DFT results

Within HSE06, Cu on Zn's site next to Li on Zn's site in wurtzite ZnO [P63mc] (charge 0, spin 1, about Cs symmetry, nucleus: Zn with 4 O at 1.96 to 2.01 Å, 3.3 Å from the atom with the most spin, mean of 2 alike) is found to have a ⁶⁷Zn quadrupolar coupling constant CQ of 8.72 MHz, an asymmetry parameter η of 0.19, a Voronoi spin population of the atom of 0.001 electrons, a s-projected spin magnetization within the atom's PAW sphere of -0.001 electrons, a p-projected spin magnetization within the atom's PAW sphere of -0.001 electrons and a d-projected spin magnetization within the atom's PAW sphere of 0.004 electrons.